DFT results

| Formula | Symmetry | Functional | Calculated VBM–CBM gap [eV] |
|---|---|---|---|
| Ga1 Hg1 Sb1 Te1 | Pmn2_1 | QSGW | 0.52 |
| orthorhombic lanthanum cuprate | - | r²SCAN | 0.88 |
| Mg2 S2 Se1 Zn1 | Cmc2_1 | HSE06 | 3.86 |
| Li1 Nb1 Ni1 O4 | P4_122 | HSE06 | 4.74 |